DFT results

Crystal & Symmetry & Method & Remark & Bulk modulus [GPa] \\
\hline
YIn2S3 & P-3m1 & DFT-PBEsol & - & 49 \\
ZrPt3B & Pm-3m & GAM & doubtful: the cell is unstable against strain in DFT & 201 \\
ordered In0.25Ga0.75P0.5Sb0.5 & P3m1 & DFT-PBEsol & - & 61 \\
CuAlF6 & R-3 & DFT-PBEsol & - & 50 \\
LiSeAsS & Pm & DFT-r2SCAN & - & 32 \\
LiIrBiAsO6 & R3 & DFT-HSE06 & - & 103 \\
LaAlSeS & Pm & DFT-PBEsol & - & 62 \\
Sr4ZnTl & P4/mmm & HSE12s & - & 18 \\